Simulation summary

Crystal & Space group & Case & Functional & Result \\
\hline
KNaSi2 & C2/c & - & DFT (r2SCAN) & net moment 0.00 μB/atom \\
trigonal lanthanum oxytelluride & P-3m1 & spin-paired calculation & DFT (r2SCAN) & calculated least direct gap 1.63 eV \\